First-principles data

PtGe7Te16 in I-4 was studied in r2SCAN+rVV10, where its total magnetic moment per atom equals 0.00 μB/atom. Within DFT-HSE06, Ba₃SrTa₂O₉ in P-3m1 is found to have a calculated E_g (direct) of 5.06 eV. Within DFT-r2SCAN, Sc2Pt3Si5 in Cmc21 is found to have a modulus of elasticity in shear of 66 GPa and a tensile modulus of 173 GPa. HfCoGa in P-62m was studied in DFT-r2SCAN, where its minimum site-exchange energy of two unlike atoms equals 0.94 eV. The (100) surface of GaCrO3 in C2/c was studied in DFT-r2SCAN, where its E_vac − E_VBM equals 5.88 eV. Within DFT-r2SCAN, NaIr₂O₆ in P-31m is found to have a density of 7.16 g cm⁻³, an energy relative to competing phases of 30 meV atom⁻¹, a cohesion energy of 4.55 eV/atom and a total density of states (TDOS) at E_F of 0.10 per eV per atom. Within DFT-r2SCAN, the (211) surface of GdRu4Sn4Sb2 in I-42m is found to have a surface energy γ of 1.41 J/m². Within DFT-r2SCAN, the (110) surface plane of Sr₂CuGeSi₂ in Fmmm is found to have a vacuum work function of 3.35 eV. Within the study of doping limits (r2SCAN+rVV10, against HSE06's band edges), Cu₂CdGeTe₃Se in Cm is found to have an n-type doping limit below the conduction band minimum of 0.21 eV, a p-type dopability limit above the valence band edge of -0.15 eV and a min(n-type doping limit below CBM, p-type doping limit above VBM) of -0.15 eV. A dilute Si solute in Ta3W in Immm was studied in DFT-r2SCAN, where its solution enthalpy ΔH_sol of silicon equals -0.47 eV, its E_sol(Si) at the solubility limit equals 1.45 eV and its misfit volume of Si equals -2.4 Å³. The (001) surface of TaNb2B4 in Immm was studied in DFT-r2SCAN (remark: on (001), next to Nb), where its E_FS(H₂O dissociation, adjacent fragments, r²SCAN) equals -3.05 eV. Within r2SCAN+rVV10, a neutral Se-site vacancy (V_Se) in In₂GeSe in I4₁/amd is found to have a net magnetic moment of the vacancy supercell relative to the pristine supercell of 0.00 Bohr magnetons. Within r2SCAN+U, CrTi₂O₅ in P-1 is found to have a density of 4.48 g cm⁻³ and an energy relative to competing phases of -1 meV atom⁻¹. Within DFT-r2SCAN, Ca₃Be₂Si₄ in C2/m is found to have a total magnetic moment per atom of 0.00 μB/atom. Within r2SCAN+rVV10, cubic antiperovskite Sr₃SnO is found to have a modulus of elasticity in shear of 42 GPa and a tensile modulus of 98 GPa. Within DFT-r2SCAN, the (102) surface of K2(N3)Br in P4/mbm (remark: on (102), next to N) is found to have an E_FS(H₂ dissociation, adjacent fragments, r²SCAN) of 0.07 eV. Al₃₂AsN₃₁ in P-43m was studied in DFT-r2SCAN, where its formation energy equals -1.52 eV/atom. Within the study of adsorption in HSE06 (starting from r2SCAN's structures), the (100) surface of CuBiSbAs in P4/mmm is found to have a HSE06 adsorption energy of H of -0.03 eV. Within DFT-r2SCAN, LiTiSi₂O₆ in C2/c is found to have a modulus of elasticity in shear of 62 GPa and a tensile modulus of 159 GPa. Interstitial Cl in CO2 in Pa-3 was studied in the study of a defect (r2SCAN+rVV10, against HSE06's band edges), where its formation energy of the defect with the Fermi level at mid-gap, under growth conditions that favour it equals 3.22 eV and its interstitial formation energy at mid-gap (elemental reference) equals 2.02 eV. Within DFT-r2SCAN, Ru₁₆AlSi₁₅ in Fm-3m is found to have a formation energy of -0.68 eV/atom. Al₂TeSe₂ in I4₁md was studied in DFT-r2SCAN, where its total magnetic moment per atom equals 0.00 μB/atom. BaBS₃ in P1 was studied in r2SCAN+rVV10, where its density equals 3.24 g cm⁻³, its energy relative to competing phases equals 55 meV atom⁻¹ and its cohesion energy equals 4.84 eV/atom. Within r2SCANh, Lu₁₅InO₁₆Se₈ in Cm is found to have a calculated SOC-corrected band gap of 2.32 eV, a density of 9.31 g cm⁻³ and an energy relative to competing phases of 34 meV atom⁻¹.